Formula & Symmetry & Case & Method & Result \\
\hline
Cu6InSi & Pmm2, no. 25 & neutral Cu vacancy (site 3 of 4), 32 atoms per supercell & HISS & electronic density of states near the Fermi level (within about 0.4 eV) 0.228 states/eV per atom \\
Pt5Ag & Cmmm, no. 65 & - & EAM (force field) & bulk modulus 265 GPa \\